Computed values

Calculations on a Ga atom (bonded to 4 O; 3.75 Å from the defect) at an O vacancy (charge +2; the missing O was bonded to 1 Ga and 2 Zn; nearest metals Ga at 2.0 Å, Ga at 3.0 Å, Zn at 3.0 Å, Zn at 3.0 Å and Ga at 3.1 Å) in amorphous InGaZnO4 (cooled at 270 K/ps) with LAK on r²SCAN geometries (remark: such values missed their lab check; a learned potential made the glass; includes a lasting rearrangement of the glass; the sign means little, as η is near 1) yield a gallium-71 quadrupolar coupling C_Q of 13.8 MHz.